Task: estimate the PBE result for Ti2PbSrO6 (space group P4/mmm) (at 9 gigapascals) (remark: doubtful).
Answer: mean electron effective mass 0.62 m_e

Task: estimate the PET-MAD-S 1.6+D3(BJ) (machine-learned potential) result for ScCuF4 (space group R-3m).
Answer: lowest optical phonon at the zone centre (negative if imaginary) 67.23 cm⁻¹